{"formula": "TiNb3CN3", "sg": "R3m", "xc": "r2SCAN meta-GGA", "electronic density of states near the Fermi level (within about 0.2 eV) [states/eV per atom]": 0.338}
{"formula": "ScAuSn5", "sg": "P4/mmm", "case": "on the lattice of ScAuIn5", "xc": "DFT (PBEsol)", "remark": "doubtful", "electronic density of states near the Fermi level (within about 0.2 eV) [states/eV per atom]": 0.684}
{"formula": "tetragonal intermetallic Mg2ZrAu", "sg": "I4/mmm", "case": "on the lattice of Mg2ZrCu", "xc": "r2SCAN meta-GGA", "electronic density of states near the Fermi level (within about 0.2 eV) [states/eV per atom]": 0.588}
{"formula": "orthorhombic intermetallic Mo2RhNi", "sg": "Pmmn", "case": "+2.25% biaxial strain in the (001) plane", "xc": "DFT (PBEsol)", "electronic density of states near the Fermi level (within about 0.2 eV) [states/eV per atom]": 0.719, "elastic strain energy [meV per atom]": 20.34, "mean in-plane normal stress in the tension-positive convention [GPa]": 10.34}